Computed values

Task: estimate the HSE06//r²SCAN+rVV10 result for the reaction H(surface) + HF(g) → F(surface) + H2(g) on Si(100)-(2×1), with one H on each dimer atom, after replacing 3.4 H per nm² by F (1.18 nm² cell) (remark: r2SCAN+rVV10 missed its lab check on metals).
Answer: mean ΔE_rxn from zero up to this coverage -0.82 eV and ΔEr averaged over the coverage interval starting at 1.7 nm⁻² and ending at this coverage -0.81 eV

Q: What does r²SCAN+rVV10 give for the reaction O(surface) + Cl2(g) → 2 Cl(surface) + 1/2 O2(g) on initially bare monoclinic HfO2(-111), after replacing 6.9 O per nm² by 2 Cl each (1.31 nm² cell) (remark: not checked against measurements; a rebuilt layer, which a real surface needn't reach)?
A: The mean ΔE_rxn from zero up to this coverage is -0.24 eV.

Task: estimate the r²SCAN+rVV10 result for the reaction 1/2 Cl2(g) → Cl(surface) on aluminum (100) surface, bare before adsorption, with 6.3 × 10¹⁴ Cl atoms/cm² adsorbed (1.27 nm² cell) (remark: this method missed its lab check; a rebuilt layer, which a real surface needn't reach).
Answer: mean ΔE_rxn from zero up to this coverage -2.39 eV and ΔEr averaged over the coverage interval starting at 3.1 nm⁻² and ending at this coverage -2.42 eV

Q: What does RPA@PBEsol//r²SCAN+rVV10 give for the reaction HF(g) → HF(surface, split or whole) on rearranged form of amorphous SiO2 with F, after adsorbing 1.4 HF per nm² (1.45 nm² cell) (remark: not checked against measurements; a rebuilt layer, which a real surface needn't reach; one patch of a glass that a learned potential made)?
A: The mean ΔE_rxn from zero up to this coverage is -0.82 eV.